Simulation summary

## CsBrF6 (cesium hexafluorobromate) (space group R-3)
r2SCAN results
mass-specific isochoric heat capacity at 298 K: 0.537 kJ/(kg K)

## B1 gallium nitride
r2SCAN results
mass-specific isochoric heat capacity at 298 K: 0.472 kJ/(kg K)

## Mg6ZrS8 (space group Fm-3m)
r2SCAN results
mass-specific isochoric heat capacity at 298 K: 0.685 kJ/(kg K)

## BaAsF5 (space group P-1)
r2SCAN results
mass-specific isochoric heat capacity at 298 K: 0.498 kJ/(kg K)

## BaCa2MgSi2O8 (space group P-3)
r2SCAN results
mass-specific isochoric heat capacity at 298 K: 0.592 kJ/(kg K)

## Mg(HSeO3)2 (space group P21/c)
r2SCAN results
mass-specific isochoric heat capacity at 298 K: 0.627 kJ/(kg K)

## beta-tellurium dioxide
r2SCAN+rVV10 results
mass-specific isochoric heat capacity at 298 K: 0.369 kJ/(kg K)

## LaHBr2 (space group P63/mmc)
r2SCAN+rVV10 results
mass-specific isochoric heat capacity at 298 K: 0.262 kJ/(kg K)

## Ba2IrO5 (space group Pnma)
r2SCAN results
mass-specific isochoric heat capacity at 298 K: 0.298 kJ/(kg K)

## low-temperature germanium disulfide (space group Fdd2)
r2SCAN+rVV10 results
mass-specific isochoric heat capacity at 298 K: 0.478 kJ/(kg K)

## C4H6CuO6 (space group P21/c)
r2SCAN+rVV10 results
mass-specific isochoric heat capacity at 298 K: 0.860 kJ/(kg K)

## monticellite (CaMgSiO4) (space group Pnma)
r2SCAN results
mass-specific isochoric heat capacity at 298 K: 0.774 kJ/(kg K)

## TeO3 (tellurium trioxide) (space group P6322)
r2SCAN results
mass-specific isochoric heat capacity at 298 K: 0.403 kJ/(kg K)

## MgNi2F6 (space group P-31m)
r2SCAN+U results
mass-specific isochoric heat capacity at 298 K: 0.726 kJ/(kg K)

## Sr3W2O9 (space group C2/c)
r2SCAN results
mass-specific isochoric heat capacity at 298 K: 0.353 kJ/(kg K)

## BiSnSbO6 (space group P-31c)
r2SCAN results
mass-specific isochoric heat capacity at 298 K: 0.315 kJ/(kg K)